Q: What does r²SCAN+rVV10 give for pyroxene-type BiGaO3?
A: The mass per unit volume is 7.93 g/cm^3, the decomposition energy (negative if stable) is 16 meV atom⁻¹ and the cohesive energy is 4.57 eV/atom.

Task: estimate the r2SCAN meta-GGA result for Cu2InAlSeS3 (P1).
Answer: mass per unit volume 4.49 g/cm^3, decomposition energy (negative if stable) 25 meV atom⁻¹ and cohesive energy 3.91 eV/atom

Q: What does r2SCAN meta-GGA give for Co7Ge (Pmm2)?
A: The mass per unit volume is 9.15 g/cm^3, the decomposition energy (negative if stable) is 54 meV atom⁻¹, the cohesive energy is 4.59 eV/atom and the density of states at the Fermi level is 0.66 per eV per atom.

In the lab, FePO4 (P21/c) shows a density of 3.049 g/cm³ (γ, crystal structure).
Q: What does r²SCAN+U give for monoclinic FePO4?
A: The mass per unit volume is 3.01 g/cm^3 and the decomposition energy (negative if stable) is 11 meV atom⁻¹.

Q: What does rev-vdW-DF2 give for PtThTe2 (P3m1)?
A: The mass per unit volume is 9.01 g/cm^3 and the decomposition energy (negative if stable) is 114 meV atom⁻¹.

Task: estimate the r²SCAN+rVV10 result for Cd3Se2S (P3m1).
Answer: mass per unit volume 5.36 g/cm^3, decomposition energy (negative if stable) 8 meV atom⁻¹ and cohesive energy 2.81 eV/atom

Q: What does r²SCAN+rVV10 give for Ti5In2Sb (I4/mcm)?
A: The mass per unit volume is 6.46 g/cm^3, the decomposition energy (negative if stable) is 102 meV atom⁻¹, the cohesive energy is 4.36 eV/atom and the density of states at the Fermi level is 0.56 per eV per atom.

Q: What does DFT (PBEsol) give for Ti4NbBi4 (I4/m)?
A: The mass per unit volume is 9.32 g/cm^3, the decomposition energy (negative if stable) is -10 meV atom⁻¹ and the density of states at the Fermi level is 0.79 per eV per atom.

Q: What does r2SCAN meta-GGA give for GdFeO3-type YTiO3?
A: The mass per unit volume is 5.33 g/cm^3, the decomposition energy (negative if stable) is 22 meV atom⁻¹ and the cohesive energy is 7.00 eV/atom.

When Cr2S3 (R-3) is measured, the density is 3.77 g/cm³ (rhombohedral). When Cr2S3 (phase not stated) is measured, the cohesive energy is 4.05 eV per atom (heats of formation).
Q: What does r2SCAN meta-GGA give for rhombohedral Cr2S3 (R-3)?
A: The mass per unit volume is 3.86 g/cm^3, the decomposition energy (negative if stable) is -51 meV atom⁻¹ and the cohesive energy is 4.21 eV/atom.

Task: estimate the r2SCAN meta-GGA result for VMn (Pm-3m).
Answer: mass per unit volume 6.68 g/cm^3, decomposition energy (negative if stable) -57 meV atom⁻¹, cohesive energy 4.17 eV/atom and density of states at the Fermi level 0.62 per eV per atom

Q: What does r2SCAN meta-GGA give for TlAlO2 (Fd-3m)?
A: The mass per unit volume is 6.84 g/cm^3, the decomposition energy (negative if stable) is 58 meV atom⁻¹ and the cohesive energy is 5.11 eV/atom.

Task: estimate the r²SCAN+rVV10 result for CuC3N4H5S (P21/c).
Answer: mass per unit volume 2.26 g/cm^3, decomposition energy (negative if stable) 279 meV atom⁻¹ and cohesive energy 4.33 eV/atom

Task: estimate the r2SCAN meta-GGA result for Ti2Cu (I4/mmm).
Answer: mass per unit volume 5.80 g/cm^3, decomposition energy (negative if stable) -21 meV atom⁻¹, cohesive energy 4.54 eV/atom and density of states at the Fermi level 0.45 per eV per atom

Q: What does r2SCAN meta-GGA give for Nd3RuO7 (Amm2)?
A: The mass per unit volume is 6.96 g/cm^3.

Q: What does r²SCAN+rVV10 give for SrHgSn (P63mc)?
A: The mass per unit volume is 7.88 g/cm^3, the decomposition energy (negative if stable) is -40 meV atom⁻¹, the cohesive energy is 2.70 eV/atom and the density of states at the Fermi level is 0.08 per eV per atom.

Task: estimate the r2SCAN meta-GGA result for Ti4GeN3 (P63/mmc).
Answer: mass per unit volume 5.73 g/cm^3, decomposition energy (negative if stable) 10 meV atom⁻¹, cohesive energy 6.24 eV/atom and density of states at the Fermi level 0.45 per eV per atom

Q: What does r²SCAN+rVV10 give for Ga8BiAs7 (F-43m)?
A: The mass per unit volume is 5.70 g/cm^3 and the cohesive energy is 3.36 eV/atom.

Task: estimate the r2SCAN meta-GGA result for CeCrB4 (Pbam).
Answer: mass per unit volume 6.35 g/cm^3, decomposition energy (negative if stable) -15 meV atom⁻¹, cohesive energy 5.96 eV/atom and density of states at the Fermi level 0.62 per eV per atom

As measured, SiC (α (6H), P63mc) has a density of 3.2 g/cm³. As measured, SiC (β (cubic), F-43m) has a cohesive energy of 6.34 eV per atom.
Task: estimate the r2SCAN meta-GGA result for 19H-SiC (P3m1).
Answer: mass per unit volume 3.22 g/cm^3, decomposition energy (negative if stable) -299 meV atom⁻¹ and cohesive energy 6.44 eV/atom

Task: estimate the r2SCAN meta-GGA result for BaCrN2 (I-42d).
Answer: mass per unit volume 5.75 g/cm^3, decomposition energy (negative if stable) 176 meV atom⁻¹, cohesive energy 4.60 eV/atom and density of states at the Fermi level 0.21 per eV per atom

Task: estimate the r2SCAN meta-GGA result for TiNb2C3 (P-3m1).
Answer: mass per unit volume 6.85 g/cm^3, decomposition energy (negative if stable) 10 meV atom⁻¹, cohesive energy 7.50 eV/atom and density of states at the Fermi level 0.31 per eV per atom

Task: estimate the rev-vdW-DF2 result for Si2Se (Cmcm).
Answer: mass per unit volume 3.27 g/cm^3 and decomposition energy (negative if stable) 44 meV atom⁻¹

Q: What does r²SCAN+U give for Cu6CrO8 (Fm-3m)?
A: The mass per unit volume is 5.07 g/cm^3 and the decomposition energy (negative if stable) is 118 meV atom⁻¹.